Relaxed structures from a DFT study of an adatom of Ga on free-standing monolayer 2H-MoTe2

They can include metastable forms and reference structures, such as a clean host or a free molecule. Learned potentials proposed many of the starting structures, and made any amorphous part.

A slab (GaMo36Te72, charge -2, net moment 3 μB), relaxed in HSE06:
109
Lattice="21.0747 0 0 -10.5374 18.2512 0 0 0 20" pbc="T T F"
Te 0.057 2.128 7.233
Te 3.521 2.108 7.234
Te 15.83 5.055 7.25
Te 0.005 8.135 7.248
Te 3.513 8.14 7.25
Te 10.54 8.104 7.246
Te 5.252 11.154 7.241
Te 10.482 14.138 7.207
Te -3.496 14.183 7.239
Te 5.215 17.196 7.199
Te 7.01 2.04 7.285
Te 10.539 2.022 7.255
Te 14.085 2.005 7.282
Te -1.74 5.108 7.256
Te 1.77 5.113 7.306
Te 5.28 5.099 7.258
Te 8.79 5.071 7.254
Te 12.312 5.055 7.263
Te -3.504 8.114 7.262
Te 7.021 8.116 7.255
Te 14.059 8.105 7.257
Te 8.756 11.143 7.273
Te 12.288 11.147 7.273
Te -5.261 11.15 7.25
Te -1.757 11.157 7.255
Te 1.746 11.16 7.25
Te -7.015 14.179 7.28
Te -0.01 14.196 7.251
Te 3.5 14.187 7.272
Te 6.999 14.189 7.261
Te -5.299 17.239 7.312
Te -1.773 17.234 7.257
Te 1.737 17.231 7.258
Te 17.646 2.002 7.351
Te -8.773 17.211 7.423
Te 8.844 17.273 7.432
Mo 12.299 3.02 9.041
Mo 8.794 3.053 9.043
Mo -3.511 6.089 9.049
Mo 7.037 6.094 9.042
Mo 10.547 6.083 9.037
Mo 14.078 6.074 9.04
Mo -5.258 9.129 9.039
Mo -1.741 9.137 9.043
Mo 1.752 9.142 9.043
Mo 5.261 9.145 9.04
Mo 8.779 9.103 9.039
Mo 12.289 9.103 9.039
Mo -7.002 12.13 9.049
Mo 3.502 12.146 9.042
Mo -3.503 12.166 9.044
Mo -0.003 12.173 9.04
Mo 6.97 12.158 9.048
Mo -1.758 15.198 9.045
Mo 1.731 15.203 9.043
Mo -0.015 18.246 9.042
Mo 7.042 0.001 9.054
Mo 3.576 0.209 9.087
Mo 0.095 0.297 9.136
Mo -1.629 3.149 9.084
Mo 1.806 3.077 9.089
Mo 5.253 3.099 9.066
Mo 15.828 3.065 9.057
Mo -0.017 6.148 9.06
Mo 3.552 6.143 9.052
Mo 10.512 12.149 9.055
Mo 12.187 14.969 9.078
Mo 8.776 15.055 9.071
Mo -5.202 15.151 9.062
Mo 5.247 15.218 9.057
Mo 3.505 18.198 9.051
Mo 6.823 18.164 9.074
Te 8.792 17.232 10.726
Te 7.03 2.042 10.823
Te 10.541 2.023 10.828
Te 14.069 2.008 10.817
Te 17.616 2.016 10.795
Te 5.291 5.117 10.847
Te 8.795 5.076 10.827
Te 12.31 5.058 10.814
Te 15.819 5.069 10.846
Te 1.783 5.152 10.826
Te -3.508 8.124 10.824
Te 7.022 8.118 10.825
Te 10.54 8.102 10.829
Te 14.058 8.105 10.819
Te 0.004 8.153 10.849
Te 3.516 8.152 10.839
Te -5.255 11.141 10.836
Te 5.246 11.148 10.844
Te 8.75 11.128 10.819
Te 12.292 11.131 10.82
Te -1.754 11.157 10.829
Te 1.745 11.162 10.832
Te -6.996 14.149 10.846
Te -0.008 14.192 10.834
Te 3.488 14.179 10.821
Te -8.713 17.162 10.756
Te -5.261 17.233 10.822
Te -1.761 17.231 10.836
Te 1.728 17.228 10.832
Te 3.55 2.127 10.934
Te -1.756 5.148 10.871
Te 10.475 14.102 10.934
Te -3.481 14.172 10.862
Te 6.981 14.167 10.855
Te 5.184 17.186 10.923
Te 0.054 2.232 10.99
Ga 10.587 18.105 12.801

A slab (GaMo36Te72, charge -2, net moment 1 μB), relaxed in HSE06:
109
Lattice="21.0747 0 0 -10.5374 18.2512 0 0 0 20" pbc="T T F"
Te -8.791 17.146 7.112
Te 10.53 2.012 7.239
Te 14.054 2.012 7.25
Te -1.753 5.133 7.196
Te 5.261 5.137 7.187
Te 8.767 5.072 7.243
Te 12.291 5.058 7.244
Te 15.817 5.074 7.25
Te -3.514 8.131 7.239
Te 3.51 8.131 7.242
Te 7.026 8.131 7.237
Te 10.534 8.108 7.234
Te 14.049 8.111 7.238
Te 12.291 11.142 7.236
Te -5.264 11.162 7.241
Te -1.753 11.161 7.235
Te 1.758 11.161 7.23
Te 5.266 11.162 7.231
Te -3.511 14.2 7.24
Te 0.003 14.186 7.242
Te 7.027 14.199 7.248
Te -1.711 17.201 7.186
Te 1.754 17.226 7.239
Te 5.222 17.207 7.194
Te 3.549 1.967 7.332
Te 7.007 2.017 7.278
Te 17.572 2.022 7.285
Te 1.761 5.058 7.259
Te 0.005 8.121 7.25
Te 8.778 11.163 7.251
Te -7.039 14.187 7.273
Te 3.518 14.19 7.252
Te 10.539 14.179 7.257
Te -5.275 17.251 7.317
Te -0.032 1.969 7.361
Te 8.791 17.259 7.364
Mo 8.798 3.049 9.023
Mo 12.288 3.021 9.023
Mo 15.786 3.054 9.034
Mo -1.806 3.22 9.048
Mo 5.295 3.213 9.036
Mo -3.494 6.115 9.031
Mo -0.018 6.1 9.037
Mo 3.534 6.117 9.03
Mo 7.005 6.112 9.023
Mo 10.532 6.088 9.02
Mo 14.05 6.088 9.022
Mo -5.271 9.135 9.023
Mo -1.759 9.145 9.026
Mo 5.272 9.149 9.024
Mo 8.785 9.129 9.023
Mo 12.288 9.119 9.023
Mo 1.759 9.152 9.026
Mo 10.55 12.149 9.039
Mo 14.042 12.135 9.03
Mo -3.499 12.173 9.026
Mo 0.007 12.161 9.025
Mo 3.511 12.157 9.026
Mo 7.003 12.171 9.031
Mo -5.258 15.167 9.04
Mo -1.743 15.211 9.027
Mo 1.755 15.201 9.027
Mo 5.269 15.219 9.038
Mo -3.366 18.183 9.03
Mo -0.003 18.221 9.024
Mo 3.508 18.215 9.031
Mo 6.848 18.205 9.05
Mo 1.786 3.063 9.052
Mo 8.787 15.129 9.052
Mo 12.264 15.219 9.058
Mo -10.301 18.067 9.089
Mo -7.226 18.076 9.061
Te -0.035 2.018 10.735
Te 8.742 17.235 10.744
Te 3.573 1.986 10.773
Te 7.02 2.02 10.779
Te 10.53 2.014 10.806
Te 14.041 2.015 10.808
Te 17.547 2.036 10.805
Te 1.771 5.083 10.818
Te 8.77 5.074 10.8
Te 12.289 5.059 10.799
Te 15.808 5.083 10.807
Te -3.517 8.137 10.813
Te 0.005 8.132 10.808
Te 3.512 8.137 10.81
Te 7.027 8.13 10.809
Te 10.534 8.105 10.809
Te 14.049 8.11 10.806
Te 8.772 11.149 10.809
Te 12.297 11.129 10.824
Te -5.259 11.155 10.811
Te -1.752 11.161 10.816
Te 1.756 11.161 10.821
Te 5.261 11.155 10.822
Te 10.536 14.149 10.847
Te -7.02 14.16 10.811
Te -3.5 14.194 10.822
Te 0.003 14.184 10.81
Te 3.509 14.184 10.808
Te 7.01 14.178 10.832
Te -5.244 17.247 10.769
Te 1.746 17.225 10.814
Te 5.27 5.147 10.87
Te -1.761 5.157 10.881
Te -1.704 17.201 10.866
Te 5.196 17.202 10.885
Te -8.725 17.108 11.051
Ga 20.913 0.093 12.888

A slab (GaMo36Te72, charge -2, net moment 1 μB), relaxed in HSE06:
109
Lattice="21.0747 0 0 -10.5374 18.2512 0 0 0 20" pbc="T T F"
Te 0.045 2.117 7.239
Te 3.51 2.114 7.232
Te -1.739 5.127 7.247
Te 0.005 8.146 7.25
Te 10.539 8.1 7.25
Te 5.249 11.15 7.246
Te 10.479 14.124 7.207
Te -3.496 14.186 7.241
Te 5.233 17.199 7.21
Te 7.006 2.041 7.286
Te 10.538 2.023 7.259
Te 14.085 2.006 7.278
Te 17.65 2.006 7.347
Te 1.763 5.115 7.307
Te 5.275 5.098 7.261
Te 8.788 5.069 7.257
Te 12.313 5.054 7.266
Te 15.833 5.057 7.254
Te -3.504 8.121 7.264
Te 3.51 8.139 7.253
Te 7.018 8.112 7.258
Te 14.06 8.104 7.259
Te 8.754 11.135 7.275
Te 12.29 11.141 7.274
Te -5.259 11.152 7.252
Te -1.756 11.163 7.258
Te 1.746 11.165 7.255
Te -7.016 14.178 7.279
Te -0.008 14.201 7.256
Te 3.501 14.189 7.274
Te 6.995 14.179 7.259
Te -5.306 17.242 7.314
Te -1.772 17.237 7.261
Te 1.745 17.234 7.264
Te -8.788 17.211 7.428
Te 8.854 17.241 7.425
Mo 12.302 3.018 9.044
Mo 8.79 3.052 9.047
Mo 7.034 6.091 9.046
Mo 10.546 6.079 9.041
Mo 14.078 6.075 9.042
Mo -5.259 9.131 9.041
Mo -1.742 9.144 9.046
Mo 1.752 9.148 9.047
Mo 5.26 9.14 9.044
Mo 8.777 9.096 9.042
Mo 12.291 9.099 9.041
Mo -7.002 12.13 9.049
Mo 3.501 12.15 9.046
Mo -3.503 12.17 9.047
Mo -0.004 12.178 9.045
Mo -1.758 15.203 9.048
Mo 1.736 15.206 9.047
Mo -0.012 18.248 9.046
Mo 7.038 0.005 9.056
Mo 3.561 0.214 9.085
Mo 0.059 0.281 9.139
Mo 1.794 3.081 9.09
Mo 5.247 3.096 9.067
Mo 15.824 3.059 9.056
Mo -1.642 3.181 9.081
Mo -3.505 6.097 9.05
Mo 3.545 6.142 9.055
Mo -0.016 6.16 9.062
Mo 10.513 12.139 9.056
Mo 6.969 12.153 9.051
Mo 8.771 15.034 9.074
Mo 12.182 14.961 9.075
Mo -5.205 15.151 9.062
Mo 5.251 15.211 9.06
Mo 3.517 18.209 9.053
Mo 6.863 18.16 9.073
Te -8.725 17.16 10.741
Te 7.024 2.042 10.826
Te 10.54 2.024 10.831
Te 14.072 2.011 10.823
Te 17.62 2.02 10.791
Te 5.286 5.115 10.849
Te 8.793 5.073 10.83
Te 12.311 5.057 10.816
Te 15.823 5.068 10.843
Te 1.776 5.153 10.829
Te -3.509 8.13 10.826
Te 7.02 8.114 10.829
Te 10.54 8.098 10.831
Te 14.059 8.104 10.823
Te 3.513 8.151 10.843
Te -5.256 11.144 10.838
Te 5.245 11.145 10.847
Te 8.75 11.121 10.822
Te 12.295 11.126 10.822
Te -1.755 11.163 10.833
Te 1.745 11.167 10.837
Te -6.999 14.148 10.845
Te -0.007 14.198 10.837
Te 3.491 14.182 10.827
Te -5.27 17.236 10.819
Te -1.762 17.235 10.838
Te 1.738 17.233 10.832
Te 8.795 17.198 10.754
Te 3.537 2.129 10.936
Te -1.754 5.163 10.881
Te 0.004 8.162 10.853
Te 10.477 14.089 10.934
Te -3.484 14.177 10.864
Te 6.977 14.156 10.863
Te 5.204 17.19 10.915
Te 0.041 2.225 10.993
Ga -10.46 18.115 12.793

A slab (GaMo36Te72, charge +1), relaxed in HSE06:
109
Lattice="21.0747 0 0 -10.5374 18.2512 0 0 0 20" pbc="T T F"
Te 0.004 2.032 7.142
Te 3.512 2.031 7.133
Te 7.024 2.03 7.124
Te 10.537 2.031 7.131
Te 14.045 2.032 7.142
Te -1.752 5.062 7.144
Te 1.758 5.069 7.133
Te 5.269 5.071 7.12
Te 8.779 5.071 7.122
Te 12.291 5.069 7.132
Te 15.802 5.062 7.143
Te -3.513 8.103 7.134
Te 0.001 8.111 7.125
Te 3.513 8.112 7.124
Te 7.024 8.111 7.121
Te 10.536 8.112 7.122
Te 14.048 8.111 7.126
Te -5.27 11.153 7.126
Te -1.755 11.153 7.127
Te 1.757 11.154 7.125
Te 5.27 11.153 7.13
Te 8.779 11.153 7.132
Te 12.292 11.154 7.125
Te -7.034 14.201 7.135
Te -3.513 14.198 7.126
Te 0.008 14.201 7.133
Te 3.522 14.197 7.143
Te 7.024 14.191 7.141
Te 10.527 14.197 7.142
Te -8.787 17.247 7.143
Te -5.27 17.24 7.125
Te -1.757 17.24 7.126
Te 1.761 17.246 7.142
Te 17.562 2.018 7.189
Te 5.279 17.244 7.187
Te 8.771 17.244 7.189
Mo 0.015 0.026 8.946
Mo 3.519 0.002 8.922
Mo 7.023 0.003 8.913
Mo 10.53 0.004 8.921
Mo 14.035 0.025 8.945
Mo -1.727 3.043 8.946
Mo 1.759 3.045 8.93
Mo 5.271 3.047 8.914
Mo 8.778 3.046 8.913
Mo 12.288 3.045 8.928
Mo 15.777 3.044 8.946
Mo 0.005 6.09 8.922
Mo 3.517 6.084 8.914
Mo 7.024 6.085 8.91
Mo 10.533 6.086 8.913
Mo 14.045 6.089 8.921
Mo 17.561 6.073 8.929
Mo -1.753 9.124 8.916
Mo 1.756 9.126 8.913
Mo 5.271 9.123 8.913
Mo 8.779 9.121 8.913
Mo 12.291 9.126 8.913
Mo 15.803 9.125 8.915
Mo -3.514 12.168 8.913
Mo 0.003 12.168 8.915
Mo 3.511 12.161 8.92
Mo 7.023 12.164 8.928
Mo 10.539 12.162 8.921
Mo 14.047 12.166 8.915
Mo -5.269 15.215 8.915
Mo -1.756 15.213 8.915
Mo 1.765 15.216 8.927
Mo 5.282 15.186 8.945
Mo 8.768 15.184 8.946
Mo 12.282 15.216 8.928
Mo 17.561 0.001 8.992
Te 0.03 2.046 10.741
Te 3.527 2.033 10.708
Te 7.025 2.031 10.702
Te 10.522 2.033 10.709
Te 14.019 2.046 10.739
Te 17.562 2.083 10.727
Te -1.742 5.09 10.718
Te 1.767 5.082 10.709
Te 5.273 5.073 10.703
Te 8.776 5.073 10.701
Te 12.282 5.081 10.708
Te 15.791 5.09 10.719
Te -3.513 8.116 10.704
Te 0.004 8.12 10.707
Te 3.514 8.112 10.701
Te 7.025 8.108 10.701
Te 10.535 8.111 10.702
Te 14.045 8.12 10.705
Te 1.752 11.148 10.706
Te 5.264 11.139 10.708
Te 8.784 11.139 10.707
Te 12.297 11.147 10.706
Te -5.269 11.155 10.702
Te -1.757 11.155 10.701
Te -7.023 14.195 10.703
Te -3.513 14.196 10.701
Te -0.003 14.195 10.705
Te 3.502 14.174 10.716
Te 7.024 14.161 10.739
Te 10.547 14.174 10.719
Te -8.757 17.241 10.719
Te -5.261 17.238 10.707
Te -1.765 17.238 10.705
Te 1.732 17.241 10.717
Te 5.221 17.211 10.726
Te 8.827 17.211 10.726
Ga 17.561 -0.001 12.88

A slab (GaMo36Te72, net moment 1 μB), relaxed in HSE06:
109
Lattice="21.0747 0 0 -10.5374 18.2512 0 0 0 20" pbc="T T F"
Te 3.502 2.024 7.221
Te 7.018 2.03 7.203
Te 10.538 2.031 7.196
Te 14.057 2.046 7.205
Te 17.551 2.096 7.164
Te -1.759 5.076 7.217
Te 1.756 5.057 7.214
Te 5.265 5.065 7.204
Te 8.779 5.071 7.19
Te 12.292 5.077 7.186
Te 15.802 5.093 7.199
Te -3.509 8.123 7.188
Te 0 8.106 7.202
Te 3.511 8.109 7.192
Te 7.026 8.114 7.195
Te 10.541 8.11 7.187
Te 14.056 8.117 7.187
Te 12.31 11.141 7.198
Te -5.261 11.156 7.19
Te -1.757 11.157 7.192
Te 1.755 11.153 7.196
Te 5.269 11.157 7.195
Te 8.799 11.155 7.206
Te -7.024 14.195 7.219
Te -3.52 14.203 7.2
Te -0.005 14.2 7.196
Te 3.495 14.189 7.175
Te 7.032 14.199 7.237
Te 10.589 14.155 7.166
Te -5.284 17.247 7.217
Te -1.762 17.242 7.194
Te 1.757 17.24 7.196
Te 5.273 17.247 7.237
Te -0.018 2.006 7.273
Te -8.814 17.237 7.269
Te 8.744 17.218 7.325
Mo 3.515 0.015 9.021
Mo 7.026 0.004 8.991
Mo 10.531 -0.002 8.98
Mo 14.025 0.021 8.988
Mo 17.499 0.184 9.018
Mo 1.772 3.046 9.021
Mo 5.266 3.04 9
Mo 8.779 3.047 8.981
Mo 12.292 3.059 8.98
Mo 15.816 3.08 8.998
Mo 19.27 3.059 9.017
Mo -3.519 6.112 8.988
Mo 0.005 6.082 8.998
Mo 3.512 6.089 8.99
Mo 7.027 6.083 8.981
Mo 10.537 6.085 8.976
Mo 14.042 6.099 8.979
Mo -5.262 9.131 8.979
Mo -1.759 9.131 8.982
Mo 1.758 9.123 8.982
Mo 5.262 9.124 8.979
Mo 8.793 9.119 8.979
Mo 12.302 9.114 8.979
Mo 7.028 12.14 8.988
Mo -7.009 12.151 8.989
Mo -3.512 12.169 8.982
Mo -0.005 12.168 8.979
Mo 3.505 12.174 8.982
Mo 10.575 12.159 8.998
Mo 8.907 15.066 9.019
Mo -5.268 15.216 8.998
Mo -1.763 15.216 8.983
Mo 1.756 15.204 8.982
Mo 5.202 15.175 8.998
Mo 12.282 15.168 9.018
Mo 0.004 0.002 9.08
Te 8.674 17.178 10.736
Te 3.531 2.041 10.81
Te 7.036 2.033 10.777
Te 10.539 2.032 10.763
Te 14.041 2.049 10.77
Te -0.022 2.09 10.803
Te -1.771 5.108 10.783
Te 1.767 5.092 10.79
Te 5.276 5.08 10.774
Te 8.784 5.073 10.767
Te 12.289 5.08 10.768
Te 15.791 5.108 10.776
Te -3.512 8.132 10.776
Te 0 8.122 10.772
Te 3.514 8.12 10.774
Te 7.027 8.115 10.762
Te 10.541 8.106 10.768
Te 14.055 8.117 10.769
Te -5.255 11.148 10.775
Te 5.263 11.149 10.769
Te 8.792 11.139 10.769
Te 12.316 11.124 10.778
Te -1.754 11.158 10.769
Te 1.752 11.154 10.765
Te -7.003 14.168 10.783
Te -3.506 14.194 10.775
Te -0.005 14.197 10.766
Te 3.481 14.18 10.799
Te 7.011 14.169 10.764
Te -8.741 17.192 10.809
Te -5.249 17.24 10.788
Te -1.752 17.239 10.774
Te 1.747 17.239 10.77
Te 5.237 17.243 10.765
Te 17.524 2.115 10.862
Te 10.593 14.122 10.862
Ga 10.412 18.186 12.836

A slab (GaMo36Te72, net moment 1 μB), relaxed in HSE06:
109
Lattice="21.0747 0 0 -10.5374 18.2512 0 0 0 20" pbc="T T F"
Te 3.523 2.035 7.139
Te 7.027 2.028 7.144
Te 10.537 2.028 7.135
Te 14.047 2.028 7.143
Te 17.551 2.035 7.139
Te -1.762 5.072 7.146
Te 1.762 5.073 7.146
Te 5.269 5.073 7.143
Te 8.782 5.071 7.132
Te 12.292 5.071 7.132
Te 15.805 5.073 7.144
Te -3.512 8.116 7.135
Te 0 8.108 7.145
Te 3.512 8.116 7.135
Te 7.024 8.112 7.135
Te 10.537 8.111 7.132
Te 14.05 8.112 7.135
Te -5.265 11.152 7.135
Te -1.756 11.154 7.138
Te 1.755 11.154 7.138
Te 5.265 11.152 7.134
Te 8.779 11.152 7.144
Te 12.295 11.152 7.143
Te -7.026 14.19 7.145
Te -3.516 14.198 7.145
Te 0 14.195 7.138
Te 3.516 14.198 7.145
Te 7.026 14.19 7.145
Te 10.537 14.181 7.138
Te -5.266 17.242 7.146
Te -1.753 17.236 7.135
Te 1.753 17.236 7.135
Te 5.265 17.242 7.145
Te 0 2.038 7.179
Te -8.776 17.233 7.181
Te 8.775 17.233 7.181
Mo -0.001 0.005 8.95
Mo 3.556 0.039 8.942
Mo 10.537 -0.002 8.923
Mo 17.517 0.039 8.942
Mo 5.272 3.045 8.933
Mo 8.785 3.046 8.923
Mo 12.289 3.046 8.923
Mo 15.803 3.044 8.934
Mo 1.812 3.063 8.942
Mo 19.264 3.062 8.942
Mo -3.514 6.099 8.929
Mo 0 6.079 8.934
Mo 3.514 6.099 8.928
Mo 7.03 6.086 8.923
Mo 10.537 6.084 8.92
Mo 14.044 6.086 8.923
Mo -5.267 9.127 8.924
Mo -1.759 9.128 8.926
Mo 1.759 9.128 8.926
Mo 5.267 9.127 8.923
Mo 8.782 9.12 8.923
Mo 12.292 9.12 8.923
Mo -7.013 12.159 8.929
Mo -3.513 12.164 8.926
Mo 0 12.168 8.925
Mo 3.512 12.164 8.925
Mo 7.012 12.159 8.928
Mo 10.537 12.163 8.933
Mo 8.792 15.149 8.942
Mo 12.282 15.149 8.942
Mo -5.274 15.213 8.934
Mo -1.753 15.211 8.926
Mo 1.753 15.212 8.926
Mo 5.274 15.212 8.933
Mo -3.5 18.245 8.928
Mo 3.499 18.246 8.928
Te 3.543 2.046 10.743
Te 7.038 2.03 10.711
Te 10.537 2.029 10.709
Te 14.037 2.029 10.711
Te 17.532 2.046 10.743
Te 0 2.07 10.706
Te -1.769 5.089 10.722
Te 1.769 5.09 10.723
Te 5.276 5.081 10.711
Te 8.784 5.072 10.71
Te 12.29 5.072 10.71
Te 15.798 5.081 10.711
Te -3.515 8.121 10.716
Te 0 8.116 10.712
Te 3.515 8.121 10.716
Te 7.025 8.112 10.709
Te 10.537 8.108 10.71
Te 14.049 8.112 10.71
Te -5.262 11.147 10.716
Te 5.262 11.147 10.716
Te 8.775 11.141 10.711
Te 12.299 11.141 10.711
Te -1.755 11.155 10.713
Te 1.755 11.155 10.712
Te -7.015 14.175 10.723
Te -3.509 14.194 10.711
Te 0 14.194 10.712
Te 3.509 14.194 10.711
Te 7.014 14.175 10.722
Te 10.537 14.159 10.744
Te -8.748 17.217 10.703
Te -5.247 17.239 10.722
Te -1.748 17.235 10.716
Te 1.747 17.235 10.716
Te 5.246 17.239 10.722
Te 8.747 17.217 10.704
Ga -10.537 18.248 12.868

A slab (GaMo36Te72, charge -1, net moment 2 μB), relaxed in HSE06:
109
Lattice="21.0747 0 0 -10.5374 18.2512 0 0 0 20" pbc="T T F"
Te 3.567 1.996 7.239
Te 17.497 2.066 7.189
Te 0.002 8.133 7.245
Te 3.495 14.183 7.245
Te 10.592 14.165 7.239
Te 7.044 2.019 7.27
Te 10.541 2.02 7.263
Te 14.037 2.035 7.273
Te -1.758 5.079 7.306
Te 1.754 5.056 7.308
Te 5.275 5.051 7.278
Te 8.786 5.066 7.261
Te 12.289 5.073 7.259
Te 15.794 5.078 7.273
Te -3.506 8.119 7.265
Te 3.512 8.106 7.266
Te 7.027 8.111 7.271
Te 10.543 8.11 7.261
Te 14.059 8.113 7.263
Te 12.311 11.142 7.27
Te -5.261 11.156 7.261
Te -1.756 11.157 7.266
Te 1.759 11.152 7.271
Te 5.273 11.157 7.266
Te 8.801 11.158 7.278
Te -7.023 14.198 7.288
Te -3.513 14.196 7.268
Te -0.003 14.194 7.266
Te 7.036 14.204 7.308
Te -5.27 17.235 7.288
Te -1.754 17.23 7.261
Te 1.753 17.228 7.265
Te 5.261 17.235 7.306
Te -8.815 17.257 7.342
Te -0.017 2.063 7.395
Te 8.742 17.235 7.395
Mo 10.538 6.084 9.048
Mo 3.537 0.02 9.086
Mo 14.012 0.011 9.058
Mo 17.476 0.183 9.085
Mo 1.933 2.999 9.087
Mo 5.292 3.009 9.068
Mo 8.795 3.039 9.051
Mo 15.793 3.05 9.067
Mo 19.118 3.026 9.085
Mo 12.281 3.052 9.051
Mo 3.536 6.092 9.058
Mo 7.036 6.074 9.051
Mo 14.035 6.09 9.051
Mo 17.534 6.111 9.058
Mo 0 6.166 9.068
Mo -5.261 9.136 9.051
Mo -1.744 9.135 9.054
Mo 1.75 9.124 9.054
Mo 5.263 9.129 9.05
Mo 8.795 9.121 9.051
Mo 12.303 9.115 9.051
Mo 7.03 12.143 9.058
Mo -7.009 12.154 9.059
Mo -3.512 12.17 9.053
Mo -0.003 12.17 9.052
Mo 3.511 12.174 9.054
Mo 10.577 12.164 9.068
Mo 8.907 15.078 9.087
Mo -5.259 15.204 9.067
Mo -1.758 15.208 9.054
Mo 1.755 15.195 9.054
Mo 5.198 15.168 9.068
Mo 12.288 15.178 9.086
Mo -3.492 18.244 9.059
Mo -0.005 18.24 9.051
Mo 0 0.001 9.153
Te 7.06 2.021 10.847
Te 10.542 2.021 10.837
Te 14.021 2.037 10.842
Te -0.02 2.154 10.807
Te -1.773 5.109 10.832
Te 1.77 5.089 10.832
Te 5.285 5.064 10.838
Te 8.789 5.068 10.838
Te 12.286 5.074 10.84
Te 15.785 5.091 10.842
Te -3.51 8.127 10.842
Te 3.516 8.115 10.841
Te 7.027 8.111 10.829
Te 10.543 8.106 10.838
Te 14.058 8.112 10.837
Te -5.255 11.148 10.846
Te 5.268 11.149 10.841
Te 8.795 11.143 10.838
Te 12.318 11.127 10.847
Te -1.755 11.159 10.839
Te 1.757 11.153 10.834
Te -3.502 14.189 10.847
Te -0.003 14.192 10.839
Te 7.015 14.174 10.832
Te -1.745 17.229 10.846
Te 1.744 17.228 10.842
Te 5.227 17.232 10.833
Te 8.662 17.192 10.807
Te 3.597 2.009 10.927
Te 0.002 8.148 10.871
Te 10.596 14.132 10.927
Te -7.002 14.173 10.851
Te 3.482 14.175 10.872
Te -8.731 17.208 10.878
Te -5.237 17.229 10.851
Te 17.47 2.082 10.976
Ga 20.953 0.07 12.811

A slab (GaMo36Te72, charge -1), relaxed in HSE06:
109
Lattice="21.0747 0 0 -10.5374 18.2512 0 0 0 20" pbc="T T F"
Te 5.167 17.18 7.128
Te 3.537 2.022 7.248
Te 7.039 2.026 7.231
Te 10.544 2.021 7.221
Te 0.058 2.064 7.211
Te 15.819 5.033 7.228
Te -1.736 5.095 7.206
Te 1.763 5.095 7.248
Te 5.28 5.077 7.218
Te 8.792 5.071 7.23
Te -0.001 8.129 7.216
Te 3.518 8.127 7.231
Te 7.032 8.121 7.229
Te 10.54 8.114 7.223
Te 14.048 8.103 7.23
Te -5.28 11.148 7.222
Te -1.771 11.151 7.229
Te 1.739 11.153 7.226
Te 5.264 11.163 7.221
Te 12.285 11.158 7.229
Te -3.523 14.186 7.229
Te -0.02 14.185 7.219
Te 10.51 14.226 7.228
Te -8.754 17.244 7.206
Te -5.256 17.229 7.215
Te -1.767 17.224 7.226
Te 14.066 1.987 7.254
Te 12.313 5.047 7.251
Te -3.516 8.09 7.255
Te 8.77 11.183 7.252
Te -7.047 14.205 7.255
Te 3.493 14.183 7.262
Te 6.997 14.229 7.251
Te 1.733 17.228 7.26
Te 17.635 1.961 7.379
Te 8.753 17.335 7.381
Mo 10.499 0.007 9.02
Mo 0.176 0.104 9.038
Mo 8.8 3.039 9.014
Mo 12.289 3.002 9.028
Mo -1.578 3.148 9.038
Mo 1.785 3.06 9.024
Mo 5.297 3.058 9.013
Mo 15.775 3.052 9.04
Mo 17.571 6.038 9.027
Mo -0.018 6.133 9.02
Mo 3.54 6.102 9.013
Mo 7.029 6.087 9.011
Mo 10.545 6.09 9.014
Mo 14.079 6.081 9.022
Mo -1.746 9.129 9.016
Mo 1.744 9.132 9.013
Mo 5.277 9.145 9.014
Mo 8.789 9.128 9.014
Mo 12.287 9.123 9.015
Mo 15.791 9.13 9.017
Mo 3.498 12.131 9.02
Mo -3.531 12.159 9.015
Mo -0.018 12.171 9.016
Mo 6.985 12.185 9.028
Mo 10.549 12.195 9.021
Mo 14.045 12.154 9.017
Mo -5.261 15.219 9.016
Mo -1.764 15.193 9.016
Mo 1.708 15.184 9.027
Mo 8.77 15.173 9.039
Mo 12.256 15.242 9.027
Mo 5.229 15.252 9.042
Mo -6.993 18.212 9.02
Mo -3.515 18.239 9.013
Mo 3.526 18.192 9.043
Mo 6.706 18.075 9.068
Te 17.639 2.004 10.688
Te 8.791 17.316 10.685
Te 3.549 2.025 10.788
Te 7.038 2.027 10.795
Te 10.53 2.022 10.819
Te 14.045 2.001 10.826
Te -1.728 5.117 10.85
Te 1.772 5.104 10.788
Te 5.282 5.078 10.804
Te 8.789 5.072 10.795
Te 12.305 5.057 10.79
Te 15.81 5.056 10.829
Te -3.516 8.1 10.785
Te 0.002 8.135 10.816
Te 3.518 8.125 10.794
Te 7.031 8.118 10.796
Te 10.539 8.113 10.805
Te 14.046 8.11 10.804
Te -5.278 11.149 10.809
Te 1.735 11.147 10.806
Te -1.772 11.151 10.802
Te 5.258 11.151 10.819
Te 8.775 11.17 10.789
Te 12.289 11.153 10.804
Te -7.039 14.2 10.784
Te -3.523 14.185 10.802
Te -0.029 14.18 10.82
Te 3.476 14.161 10.795
Te 6.999 14.204 10.828
Te 10.526 14.207 10.829
Te -8.73 17.241 10.849
Te -5.249 17.229 10.816
Te -1.774 17.224 10.805
Te 1.706 17.225 10.798
Te 0.084 2.078 10.86
Te 5.114 17.149 10.995
Ga 17.692 0.077 12.872
